r2SCAN-D4/SMD//B3LYP-D4 gives the aqueous cleavage of the Si-C bond of Si(OH)3-C≡CH (a cluster model of a low-k film, as made or after a plasma) by water (3 further explicit waters, in pure water, associative path) (remark: this method missed its lab check) a Gibbs energy barrier at 25 °C (largest rise from the reactants or any minimum reached first) of 98.5 kJ/mol and a log10 of the Eyring rate per bond in s⁻¹ (25 °C, in pure water) of -4.5.
ωB97M-V/SMD//B3LYP-D4 predicts that the reaction of Si(OH)3-SiH3 with H2O2/NH3 in water (Si-Si bond oxidation, silicon cluster model) (3 further explicit waters, etchant at 1 mol/L, its parts already together, multistep oxidation) (remark: this method missed its lab check) has a Gibbs energy barrier at 25 °C (largest rise from the reactants or any minimum reached first) of 55.9 kJ/mol and a log10 of the Eyring rate per bond in s⁻¹ (25 °C, 1 mol/L of preassociated etchant) of 3.0.
LC-ωPBE-D3(BJ)/SMD//B3LYP-D4 gives the aqueous cleavage of the Sn-O bond of Sn(CH3)(OH)2-OSn(OH)2CH3 (a cluster model of a tin-oxo resist) by OH⁻ (3 further explicit waters, etchant at 1 mol/L, hydrolysis) (remark: this method missed its lab check; rough, as its top isn't a saddle; the metal has fewer neighbors than in many solids, so may react far more easily than its film; the metal may hold too few waters; ωB97M-V's barriers on metals are below measured ones; forms with a further bridge, which can be much lower, were left out) a Gibbs energy barrier at 25 °C (largest rise from the reactants or any minimum reached first) of 29.8 kJ/mol and a log10 of the Eyring rate per bond in s⁻¹ (25 °C, 1 mol/L of etchant) of 7.6.
ωB97M-V/C-PCM//B3LYP-D4 predicts that the H2SO4-assisted Si(NHSiH3)2F-NHSiH3 + H2O reaction (aqueous Si–N cleavage, silicon nitride cluster model) (3 further explicit waters, etchant at 1 mol/L, its parts already together, an alternative to the lowest path found, associative path) (remark: this method missed its lab check; rough, as a constrained structure stands in for a saddle; ωB97M-V's Si-N barriers are far below those from measured etch rates) has a Gibbs energy barrier at 25 °C (largest rise from the reactants or any minimum reached first) of 85.9 kJ/mol.
ωB97M-V/SMD//B3LYP-D4 predicts that F⁻-induced cleavage of the Si–O bond in a SiF3-OGe(OH)3 cluster representing the oxide of SiGe in water (3 further explicit waters, etchant at 1 mol/L, associative path) (remark: this method missed its lab check) has a Gibbs energy barrier at 25 °C (largest rise from the reactants or any minimum reached first) of 40.4 kJ/mol and a log10 of the Eyring rate per bond in s⁻¹ (25 °C, 1 mol/L of etchant) of 5.7.
PBE0-D3(BJ)/SMD//B3LYP-D4 gives Si–O scission by 2 HF(aq) in the Si(OSiH3)2F-OSiH3 cluster representing SiO2 (3 further explicit waters, etchant at 1 mol/L, its parts already together, associative path) (remark: this method missed its lab check) a Gibbs energy barrier at 25 °C (largest rise from the reactants or any minimum reached first) of 65.8 kJ/mol and a log10 of the Eyring rate per bond in s⁻¹ (25 °C, 1 mol/L of preassociated etchant) of 1.3.
LC-ωPBE-D3(BJ)/SMD//B3LYP-D4 gives the aqueous cleavage of the Si-C bond of Si(OH)3-CH2SiH3 (a cluster model of SiC or SiCO) by two HF (3 further explicit waters, etchant at 1 mol/L, its parts already together, associative path) (remark: this method missed its lab check) a Gibbs energy barrier at 25 °C (largest rise from the reactants or any minimum reached first) of 168.6 kJ/mol and a log10 of the Eyring rate per bond in s⁻¹ (25 °C, 1 mol/L of preassociated etchant) of -16.7.
DLPNO-CCSD(T)/CBS//B3LYP-D4 plus ωB97M-V/SMD solvation gives aqueous acid attack by H3O⁺ on cluster-modeled SiO2 (Si(OH)2F-OSiH3) with hydrolytic Si-O bond rupture (1 further explicit water, etchant at 1 mol/L, associative path) (remark: this method missed its lab check; a structure keeps a stray imaginary mode; with so few waters the separated reactants lie too high, so the etchant seems too reactive) a Gibbs energy barrier at 25 °C (largest rise from the reactants or any minimum reached first) of 86.0 kJ/mol and a log10 of the Eyring rate per bond in s⁻¹ (25 °C, 1 mol/L of etchant) of -2.3.
ωB97M-V/C-PCM//B3LYP-D4 gives the aqueous cleavage of the Si-O bond of SiF3-OSiH3 (a cluster model of SiO2) by NH3 (3 further explicit waters, etchant at 1 mol/L, an alternative to the lowest path found, associative path) (remark: this method missed its lab check; rough, as a constrained structure stands in for a saddle) a Gibbs energy barrier at 25 °C (largest rise from the reactants or any minimum reached first) of 85.4 kJ/mol.
ωB97M-V/C-PCM//B3LYP-D4 predicts that the aqueous cleavage of the Si-N bond of Si(NH2)3-NHSi(CH3)3 (a cluster model of SiCN) by HF (3 further explicit waters, etchant at 1 mol/L, associative path) (remark: this method missed its lab check; probably overstates the barrier, as another protonated group would leave first; ωB97M-V's Si-N barriers are far below those from measured etch rates) has a Gibbs energy barrier at 25 °C (largest rise from the reactants or any minimum reached first) of 51.9 kJ/mol and a log10 of the Eyring rate per bond in s⁻¹ (25 °C, 1 mol/L of etchant) of 3.7.
DLPNO-CCSD(T)/CBS//B3LYP-D4 plus ωB97M-V/SMD solvation gives the aqueous cleavage of the Si-C bond of Si(OH)3-CH2SiH3 (a cluster model of SiC or SiCO) by water (2 further explicit waters, in pure water, direct path with no adduct) (remark: this method missed its lab check) a Gibbs energy barrier at 25 °C (largest rise from the reactants or any minimum reached first) of 202.6 kJ/mol and a log10 of the Eyring rate per bond in s⁻¹ (25 °C, in pure water) of -22.7.
r2SCAN-D4/SMD//B3LYP-D4 predicts that the splitting of the silicon model compound Si(OH)2F-SiH3 at the Si-Si bond by the F⁻ anion in water (3 further explicit waters, etchant at 1 mol/L, associative path) (remark: this method missed its lab check) has a Gibbs energy barrier at 25 °C (largest rise from the reactants or any minimum reached first) of 51.1 kJ/mol and a log10 of the Eyring rate per bond in s⁻¹ (25 °C, 1 mol/L of etchant) of 3.8.
ωB97M-V/C-PCM//B3LYP-D4 predicts that the cleavage of the Si-N bond in Si(NH2)3-NH2 (Si3N4 cluster model) by aqueous HF in the presence of HCl (3 further explicit waters, etchant at 1 mol/L, its parts already together, an alternative to the lowest path found, associative path) (remark: this method missed its lab check; ωB97M-V's Si-N barriers are far below those from measured etch rates) has a Gibbs energy barrier at 25 °C (largest rise from the reactants or any minimum reached first) of 39.8 kJ/mol.
ωB97M-V/C-PCM//B3LYP-D4 gives the cleavage of the Si–N bond by aqueous HF2⁻ in the Si(OH)3-NHBH2 cluster model of SiBN (3 further explicit waters, etchant at 1 mol/L, associative path) (remark: this method missed its lab check; ωB97M-V's Si-N barriers are far below those from measured etch rates) a Gibbs energy barrier at 25 °C (largest rise from the reactants or any minimum reached first) of 74.6 kJ/mol and a log10 of the Eyring rate per bond in s⁻¹ (25 °C, 1 mol/L of etchant) of -0.3.
PBE0-D3(BJ)/SMD//B3LYP-D4 predicts that the aqueous cleavage of the Si-N bond of Si(OH)3-NHSiH3 (a cluster model of silicon nitride) by F⁻ with NH4⁺ (3 further explicit waters, etchant at 1 mol/L, its parts already together, associative path) (remark: this method missed its lab check; ωB97M-V's Si-N barriers are far below those from measured etch rates) has a Gibbs energy barrier at 25 °C (largest rise from the reactants or any minimum reached first) of 43.0 kJ/mol and a log10 of the Eyring rate per bond in s⁻¹ (25 °C, 1 mol/L of preassociated etchant) of 5.3.
LC-ωPBE-D3(BJ)/SMD//B3LYP-D4 gives oxidation by aqueous peracetic acid (PAA) of the Ge–Ge bond in germanium modeled as a GeF3–GeH3 cluster (3 further explicit waters, etchant at 1 mol/L, multistep oxidation) (remark: this method missed its lab check; B3LYP-D4 and ωB97M-V disagree, so the saddle may be misplaced; ωB97M-V's barriers for Ge and SiGe are far above those from measured etch rates) a Gibbs energy barrier at 25 °C (largest rise from the reactants or any minimum reached first) of 113.9 kJ/mol and a log10 of the Eyring rate per bond in s⁻¹ (25 °C, 1 mol/L of etchant) of -7.2.